With r2SCAN meta-GGA, we obtain for Al2ZnCr (space group I-4m2) a density of states at the Fermi level of 0.40 per eV per atom. Calculations on SnAl3RuNi4La6 (space group P-6m2) with r2SCAN meta-GGA yield a density of states at the Fermi level of 0.87 per eV per atom. Calculations on Cu2Nb3Ti2 (space group C2/m) with r2SCAN meta-GGA yield a density of states at the Fermi level of 0.92 per eV per atom. With r2SCAN meta-GGA, we obtain for NiP3 (space group Im-3) a density of states at the Fermi level of 0.48 per eV per atom. Calculations on Al2AuZr2 (space group C2/m) with r2SCAN meta-GGA yield a density of states at the Fermi level of 0.42 per eV per atom. With r2SCAN meta-GGA, we obtain for Hf5O2N5 (space group Cm) a density of states at the Fermi level of 0.083 per eV per atom. Calculations on BiZnPd6Ba2 (space group C2/m) with r2SCAN meta-GGA yield a density of states at the Fermi level of 0.43 per eV per atom. Calculations on GaInZn11 (space group C2/m) with r2SCAN meta-GGA yield a density of states at the Fermi level of 0.27 per eV per atom. Calculations on CrCo2Ni6 (space group Fmmm) with r2SCAN meta-GGA yield a density of states at the Fermi level of 0.80 per eV per atom. Calculations on La2Mg6Zn3 (space group P-62m) with r2SCAN meta-GGA yield a density of states at the Fermi level of 0.56 per eV per atom. Calculations on Pt4PdCa5 (space group P4/mmm) with r2SCAN meta-GGA yield a density of states at the Fermi level of 0.19 per eV per atom. With r2SCAN meta-GGA, we obtain for RhNiCoTi (space group Pmmm) a density of states at the Fermi level of 0.50 per eV per atom.